First-principles data

- CsH4I3 (C2/m): r2SCAN+rVV10 me* 0.82 m_0
- LiNdGe2 (Pnma): r2SCAN meta-GGA ε2 at 0.5 eV excluding the intraband (Drude) term 17, ε2 at 0.75 eV excluding the intraband (Drude) term 19, ε2 at 1 eV excluding the intraband (Drude) term 21, ε2 at 1.25 eV excluding the intraband (Drude) term 16, ε2 at 1.5 eV excluding the intraband (Drude) term 17, ε2 at 2 eV excluding the intraband (Drude) term 17
- YMgB14 (Imma): r2SCAN meta-GGA small-sphere absorption in water over the 400–700 nm range 5.4 μm²/μm³, small-sphere absorption in water over the 700–1350 nm range 9.0 μm²/μm³
- Na2(SH)I (P21/m): r2SCAN meta-GGA G-modulus 10.1 GPa, Young modulus 26.0 GPa, Poisson's ratio ν 0.28, volumetric mass density 2.91 g cm⁻³, bulk modulus 20.0 GPa, AU 0.32